DFT results

Q: What does LDA give for Pb6Sn2Te3SSe4 (Cm) (remark: doubtful: it includes the strain energy of another functional's geometry)?
A: The Pb₃SnS₂Se₂–Pb₃SnTe₂Se₂ mixing energy (R3̄m endmembers as reference) is 15.55 meV/atom.